PdPtNi8 [P4/m] by DFT-PBEsol → mixing enthalpy with respect to I4/m PtNi4 and I4/m PdNi4 0.276 meV/atom, Poisson's ratio (Voigt–Reuss–Hill average) 0.318, speed of sound (longitudinal, polycrystalline) 5.623 km/s, vt (polycrystal) 2.905 km/s, Debye temperature from elastic constants 430.7 K